Simulation summary

* TaVPd₁₀ (C2/m): PBEsol+DMFT largest long-lived d-shell local moment in the paramagnetic state 1.696 μB, maximum equal-time d-shell moment 2.415 μB, quasiparticle mass enhancement 2.140